Simulation summary

Q: What does r2SCAN with HSE06 band edges give for La$_{\mathrm{Cu}}$ in Cu$_{2}$O (cuprous oxide) in Pn$\bar{3}$m, cubic (chemical potentials referenced to the elemental phases) (remark: not converged with the cell's size; not checked against measurements)?
A: The formation energy with Fermi level in mid gap is -3.40 eV and the most stable charge with Fermi level in mid gap is 2 e.

Task: estimate the r2SCAN with HSE06 band edges result for La on Zr's site in HfZrO4 in Cmmm (with the pure elements as reservoirs) (remark: not checked against measurements).
Answer: formation energy with Fermi level in mid gap 2.02 eV and most stable charge with Fermi level in mid gap -1 e

Q: What does HSE06 give for Sn$_{\mathrm{W}}$ in 2H-tungsten diselenide in P6$_{3}$/mmc, hexagonal (chemical potentials referenced to the elemental phases) (remark: a hybrid suits this metal reservoir poorly; not checked against measurements)?
A: The formation energy with Fermi level in mid gap is 4.27 eV, the most stable charge with Fermi level in mid gap is -1 e, the formation energy with Fermi level at valence band top (charge +1) is 4.43 eV, the formation energy with Fermi level at valence band top (charge 0) is 4.46 eV, the formation energy with Fermi level at valence band top (charge -1) is 5.03 eV and the formation energy with Fermi level at valence band top (charge -2) is 6.14 eV.

Task: estimate the r2SCAN with HSE06 band edges result for H$_{\mathrm{i}}$ in diamond cubic silicon (chemical potentials referenced to the elemental phases) (remark: not checked against measurements).
Answer: formation energy with Fermi level in mid gap 1.39 eV and most stable charge with Fermi level in mid gap 1 e

Task: estimate the r2SCAN with HSE06 band edges result for Sr$_{\mathrm{Ga}}$ in wurtzite gallium nitride (chemical potentials referenced to the elemental phases) (remark: not converged with the cell's size; not checked against measurements).
Answer: formation energy with Fermi level in mid gap 2.71 eV and most stable charge with Fermi level in mid gap -1 e

Task: estimate the r2SCAN with HSE06 band edges result for Zr$_{\mathrm{C}}$ in diamond (carbon) (chemical potentials referenced to the elemental phases) (remark: not converged with the cell's size; not checked against measurements).
Answer: formation energy with Fermi level in mid gap 13.50 eV and most stable charge with Fermi level in mid gap 0.00 e

Task: estimate the r2SCAN with HSE06 band edges result for P$_{\mathrm{i}}$ in tetragonal barium titanate in P4mm, tetragonal (chemical potentials referenced to the elemental phases) (remark: the perfect host is probably unstable at 0 K; a lower state may be missing; an unsure finite-size correction; not checked against measurements).
Answer: formation energy with Fermi level in mid gap 0.34 eV and most stable charge with Fermi level in mid gap 5 e

Task: estimate the rev-vdW-DF2 with HSE06 band edges result for C on P's site in In4AsP3 in P-43m (an ordered alloy, with the pure elements as reservoirs) (remark: not checked against measurements).
Answer: formation energy with Fermi level in mid gap 2.81 eV and most stable charge with Fermi level in mid gap -1 e

Q: What does r2SCAN with HSE06 band edges give for N$_{\mathrm{i}}$ in rutile germanium dioxide in P4$_{2}$/mnm, tetragonal (chemical potentials referenced to the elemental phases) (remark: a lower state may be missing; not checked against measurements)?
A: The formation energy with Fermi level in mid gap is 6.42 eV and the most stable charge with Fermi level in mid gap is 0.00 e.

Task: estimate the HSE06 result for Sn$_{\mathrm{Ga}}$ in ZnInGaO$_{4}$ (indium gallium zinc oxide) in R3m, rhombohedral (chemical potentials referenced to the elemental phases) (remark: not checked against measurements).
Answer: formation energy with Fermi level in mid gap 0.60 eV, most stable charge with Fermi level in mid gap 1 e and formation energy with Fermi level at valence band top (charge +1) -0.92 eV

Q: What does HSE06 give for Pd$_{\mathrm{Al}}$ in 2H-aluminum nitride (chemical potentials referenced to the elemental phases) (remark: a hybrid suits this metal reservoir poorly; not checked against measurements)?
A: The formation energy with Fermi level in mid gap is 6.96 eV, the most stable charge with Fermi level in mid gap is -1 e, the formation energy with Fermi level at valence band top (charge +2) is 5.99 eV, the formation energy with Fermi level at valence band top (charge +1) is 6.14 eV, the formation energy with Fermi level at valence band top (charge 0) is 7.28 eV and the formation energy with Fermi level at valence band top (charge -1) is 9.76 eV.

Q: What does r2SCAN+rVV10 with HSE06 band edges give for Cr$_{\mathrm{Al}}$ in ordered In$_{0.75}$Al$_{0.25}$As in P$\bar{4}$3m, cubic (chemically ordered alloy, elemental reservoirs (Δμ$_{i}$ = 0 for all species)) (remark: not checked against measurements)?
A: The formation energy with Fermi level in mid gap is 1.80 eV and the most stable charge with Fermi level in mid gap is 0.00 e.

Q: What does r2SCAN with HSE06 band edges give for Cl$_{\mathrm{O}}$ in YAG garnet (chemical potentials referenced to the elemental phases) (remark: not converged with the cell's size; not checked against measurements)?
A: The formation energy with Fermi level in mid gap is 3.84 eV and the most stable charge with Fermi level in mid gap is 1 e.

Q: What does rev-vdW-DF2 with HSE06 band edges give for Cr$_{\mathrm{Si}}$ in ordered Ge$_{0.25}$Si$_{0.75}$ in P$\bar{4}$m2, tetragonal (ordered alloy, Wyckoff 2g, site coordination 2 Si + 2 Ge, d$_{avg}$ = 2.38 Å, all Δμ = 0 vs. the pure elements) (remark: not checked against measurements)?
A: The formation energy with Fermi level in mid gap is 2.27 eV and the most stable charge with Fermi level in mid gap is 0.00 e.

Q: What does r2SCAN with HSE06 band edges give for Hf on Ga's site in α-Ga2O3 in R-3c (with the pure elements as reservoirs) (remark: not checked against measurements)?
A: The formation energy with Fermi level in mid gap is -4.82 eV and the most stable charge with Fermi level in mid gap is 1 e.

Task: estimate the r2SCAN with HSE06 band edges result for Ir$_{\mathrm{Si}}$ in 3C-silicon carbide in F$\bar{4}$3m, cubic (chemical potentials referenced to the elemental phases) (remark: not checked against measurements).
Answer: formation energy with Fermi level in mid gap 3.83 eV and most stable charge with Fermi level in mid gap 1 e

Task: estimate the HSE06 result for Ge$_{\mathrm{Al}}$ in ordered Sc$_{0.125}$Al$_{0.875}$N in Cm, monoclinic (ordered-alloy cell, site 2a, N coordination number 4, mean distance to these N atoms 1.91 Å, with elemental reference states as the atomic chemical potentials) (remark: not checked against measurements).
Answer: formation energy with Fermi level in mid gap 2.75 eV, most stable charge with Fermi level in mid gap 1 e, formation energy with Fermi level at valence band top (charge +1) 0.06 eV, formation energy with Fermi level at valence band top (charge -1) 8.91 eV and formation energy with Fermi level at valence band top (charge -3) 19.52 eV

Task: estimate the HSE06 result for Zn$_{\mathrm{Ga}}$ in CuAu-ordered Ga$_{0.5}$Al$_{0.5}$As in P$\bar{4}$m2, tetragonal (chemically ordered alloy, elemental reservoirs (Δμ$_{i}$ = 0 for all species)) (remark: not checked against measurements).
Answer: formation energy with Fermi level in mid gap 0.38 eV, most stable charge with Fermi level in mid gap -1 e, formation energy with Fermi level at valence band top (charge 0) 1.09 eV and formation energy with Fermi level at valence band top (charge -1) 1.30 eV

Q: What does rev-vdW-DF2 with HSE06 band edges give for Ti$_{\mathrm{i}}$ in wurtzite cadmium selenide (chemical potentials referenced to the elemental phases) (remark: a lower state may be missing; not checked against measurements)?
A: The formation energy with Fermi level in mid gap is 0.28 eV and the most stable charge with Fermi level in mid gap is 2 e.

Task: estimate the HSE06 result for Li$_{\mathrm{Zr}}$ in ZrO$_{2}$ (zirconia) in P4$_{2}$/nmc, tetragonal (chemical potentials referenced to the elemental phases) (remark: a hybrid suits this metal reservoir poorly; not checked against measurements).
Answer: formation energy with Fermi level in mid gap 6.80 eV, most stable charge with Fermi level in mid gap -3 e, formation energy with Fermi level at valence band top (charge +2) 7.77 eV, formation energy with Fermi level at valence band top (charge -1) 11.77 eV and formation energy with Fermi level at valence band top (charge -3) 15.41 eV

Task: estimate the rev-vdW-DF2 with HSE06 band edges result for Ge$_{\mathrm{S}}$ in 2H-tungsten disulfide (chemical potentials referenced to the elemental phases) (remark: not checked against measurements).
Answer: formation energy with Fermi level in mid gap 3.13 eV and most stable charge with Fermi level in mid gap -1 e

Q: What does r2SCAN with HSE06 band edges give for La$_{\mathrm{Si}}$ in hafnon (hafnium silicate) (chemical potentials referenced to the elemental phases) (remark: not converged with the cell's size; not checked against measurements)?
A: The formation energy with Fermi level in mid gap is 4.53 eV and the most stable charge with Fermi level in mid gap is -1 e.

Q: What does r2SCAN with HSE06 band edges give for S$_{\mathrm{O}}$ in rhombohedral yttrium oxyfluoride (chemical potentials referenced to the elemental phases) (remark: not checked against measurements)?
A: The formation energy with Fermi level in mid gap is 4.71 eV and the most stable charge with Fermi level in mid gap is 0.00 e.

Task: estimate the HSE06 result for Mo$_{\mathrm{Sb}}$ in rhombohedral antimony telluride in R$\bar{3}$m, rhombohedral (chemical potentials referenced to the elemental phases) (remark: an unsure finite-size correction; a hybrid suits this metal reservoir poorly; not checked against measurements).
Answer: formation energy with Fermi level in mid gap 0.05 eV, most stable charge with Fermi level in mid gap 0.00 e and formation energy with Fermi level at valence band top (charge 0) 0.05 eV

Q: What does rev-vdW-DF2 with HSE06 band edges give for Y$_{\mathrm{Ge}}$ in cristobalite-like germanium diselenide in I$\bar{4}$2d, tetragonal (chemical potentials referenced to the elemental phases) (remark: not converged with the cell's size; not checked against measurements)?
A: The formation energy with Fermi level in mid gap is -2.43 eV and the most stable charge with Fermi level in mid gap is -1 e.

Q: What does rev-vdW-DF2 with HSE06 band edges give for Mg$_{\mathrm{i}}$ in monoclinic arsenic triselenide in P2$_{1}$/c, monoclinic (chemical potentials referenced to the elemental phases) (remark: a lower state may be missing; not checked against measurements)?
A: The formation energy with Fermi level in mid gap is -1.38 eV and the most stable charge with Fermi level in mid gap is 2 e.

Q: What does HSE06 give for In$_{\mathrm{Mo}}$ in hexagonal molybdenum ditelluride (chemical potentials referenced to the elemental phases) (remark: a hybrid suits this metal reservoir poorly; not checked against measurements)?
A: The formation energy with Fermi level in mid gap is 3.04 eV, the most stable charge with Fermi level in mid gap is -1 e, the formation energy with Fermi level at valence band top (charge 0) is 3.16 eV, the formation energy with Fermi level at valence band top (charge -1) is 3.65 eV and the formation energy with Fermi level at valence band top (charge -2) is 4.56 eV.

Q: What does r2SCAN with HSE06 band edges give for Y$_{\mathrm{Sc}}$ in cubic scandium oxide (at the 24d position, 6 × O at ⟨d⟩ = 2.12 Å, all Δμ = 0 relative to the elements) (remark: not checked against measurements)?
A: The formation energy with Fermi level in mid gap is 0.33 eV and the most stable charge with Fermi level in mid gap is 0.00 e.

Q: What does rev-vdW-DF2 with HSE06 band edges give for Na on Al's site in YAl3N4 in Cm (an ordered alloy, on the 2a site with 4 N neighbours at a mean 1.95 Å, with the pure elements as reservoirs) (remark: not converged with the cell's size; not checked against measurements)?
A: The formation energy with Fermi level in mid gap is 4.44 eV and the most stable charge with Fermi level in mid gap is -2 e.

Task: estimate the rev-vdW-DF2 with HSE06 band edges result for N$_{\mathrm{S}}$ in molybdenite (molybdenum disulfide) in P6$_{3}$/mmc, hexagonal (chemical potentials referenced to the elemental phases) (remark: not checked against measurements).
Answer: formation energy with Fermi level in mid gap 1.49 eV and most stable charge with Fermi level in mid gap -1 e

Q: What does HSE06 give for C$_{\mathrm{Ge}}$ in zinc-blende Ge$_{0.5}$Si$_{0.5}$ in F$\bar{4}$3m, cubic (chemical potentials referenced to the elemental phases) (remark: not checked against measurements)?
A: The formation energy with Fermi level in mid gap is 1.83 eV, the most stable charge with Fermi level in mid gap is 0.00 e and the formation energy with Fermi level at valence band top (charge 0) is 1.83 eV.

Q: What does HSE06 give for Ru$_{\mathrm{Al}}$ in zinc-blende aluminum arsenide (chemical potentials referenced to the elemental phases) (remark: a hybrid suits this metal reservoir poorly; not checked against measurements)?
A: The formation energy with Fermi level in mid gap is 2.68 eV, the most stable charge with Fermi level in mid gap is 0.00 e, the formation energy with Fermi level at valence band top (charge +1) is 1.80 eV, the formation energy with Fermi level at valence band top (charge 0) is 2.68 eV, the formation energy with Fermi level at valence band top (charge -1) is 4.17 eV and the formation energy with Fermi level at valence band top (charge -2) is 6.24 eV.